Sr6Mg7H26 [C2/m], (51-2) surface, ending in half a plane of H over H, H, half a plane of H and 2 H by DFT-r2SCAN → surface formation energy 0.53 J/m2
Ag2Zn2F7 (110) surface [Fd-3m, cubic], a half-occupied layer of AgZn termination above 2 F by DFT-r2SCAN → surface formation energy 0.64 J/m2
NaCl-type scandium antimonide (111) surface, a half-occupied layer of Sb termination above Sc by r2SCAN+rVV10 → surface formation energy 1.64 J/m2
YbTl [Pm-3m], (110) surface, ending in YbTl over YbTl by DFT-r2SCAN → surface formation energy 0.76 J/m2
Ti2CrRh (100) surface [P4/mmm, tetragonal], a half-occupied layer of Ti termination above CrRh by DFT-r2SCAN → surface formation energy 2.50 J/m2
PbO2 (lead dioxide) [Pnma, orthorhombic], (100) face, O termination above O and Pb by DFT-r2SCAN → surface formation energy 0.64 J/m2
Sr4Ir6O19 [I23], (100) surface, ending in 2 O over IrO2 by DFT-r2SCAN → surface formation energy 1.03 J/m2
calcium metaborate(II), (110) face, Ca termination above O by DFT-r2SCAN → surface formation energy 0.78 J/m2
La3Ti2O7 (001) surface [I4/mmm, tetragonal], O termination above La by DFT-r2SCAN → surface formation energy 1.24 J/m2
D022 VPd3 (101) surface [I4/mmm, tetragonal], a half-occupied layer of Pd termination above Pd and V by DFT-r2SCAN → surface formation energy 2.07 J/m2
Ba4YPt3O12 (010) surface [C2/m, monoclinic], 2 O termination above 2 O and Ba4YPt3O4 by DFT-r2SCAN → surface formation energy 1.06 J/m2
NiIr (111) surface [C2/m, monoclinic], NiIr termination above NiIr by DFT-r2SCAN → surface formation energy 2.34 J/m2
Sr2FeO3F [P4/nmm], (001) surface, ending in F over Sr by r2SCAN+U → surface formation energy 0.55 J/m2
ordered Hf0.5Ti0.5O2 (100) surface [Cmmm, orthorhombic], O termination above HfTiO2 by DFT-r2SCAN → surface formation energy 1.02 J/m2
Sr2Cu2ZrS5 (31-1) surface [C2/m, monoclinic], Cu termination above SrS by DFT-r2SCAN → surface formation energy 0.46 J/m2
MnTiO4 [P21/c], (10-1) surface, ending in 2 O over MnTi by r2SCAN+U → surface formation energy 1.27 J/m2